With TASK, we obtain for the SiO2/4H-SiC(1-100) interface with one nearby Si atom replaced by C (0.3 Å from interface 1 in a-SiO2, coordinated by 1 C and 3 O) (remark: one site in one model; includes a wider rearrangement of the stack; involves a charge that breaks a bond of the interface's own; the same calculation in HSE06 missed its lab check) an effective U for charge state -1 of -1.20 eV.